Simulation summary

| crystal | symmetry | theory | minimum vertical band gap from one-shot GW with spin-orbit coupling [eV] | calculated G₀W₀+SOC gap difference Eg(direct) − Eg(fundamental) [eV] |
|---|---|---|---|---|
| TlSrN3O6 | Cm, #8 | G0W0 from r²SCAN (with r²SCAN's spin-orbit coupling added) | 6.41 | 0.04 |
| Hg3Te2Se | C2, #5 | G0W0 from r²SCAN (with r²SCAN's spin-orbit coupling added) | 1.10 | 0.06 |
| ZrSe2I2 | C2/m, #12 | G0W0 from r²SCAN (with r²SCAN's spin-orbit coupling added) | 2.21 | 0.05 |
| Rb2I3Br3 | Pmn21 | G0W0 from r²SCAN (with r²SCAN's spin-orbit coupling added) | 3.68 | 0.00 |
| TaNaN2 | R-3m, #166 | G0W0 from r²SCAN (with r²SCAN's spin-orbit coupling added) | 2.88 | 0.64 |
| CsGeI3 | R3m | G0W0 from r²SCAN (with r²SCAN's spin-orbit coupling added) | 1.33 | 0.00 |
| LuOCl | P4/nmm | G0W0 from r²SCAN (with r²SCAN's spin-orbit coupling added) | 7.28 | 0.16 |